crystal; symmetry; system; theory; remark; result
MgZr3C2; P63/mmc; neutral Mg vacancy, 36-atom cell, from the pure elements; optPBE-vdW; doubtful: it includes the strain energy of another functional's geometry; formation energy E_f 1.66 eV
Cd3Zn4O7; Cm; Al_Zn (site 4 of 4), substituted fraction x = 1/8; LDA+U; -; calculated E_gap (HOMO-LUMO) 0.000 eV
Al2BPAs2; P3m1; (11-20) surface, 3.7 Å film; DFT (PBEsol); -; E_vac − E_CBM 4.39 eV
In5N3As2; R-3m; -; DFT (PBEsol); -; "elastic stiffness c33 145.8 GPa; elastic stiffness c44 51.51 GPa; ν_VRH 0.346; aggregate compressional wave velocity V_P 4.525 km/s; transverse acoustic velocity v_T in polycrystalline form 2.196 km/s; elastic-constant Debye temperature T_D 289.6 K"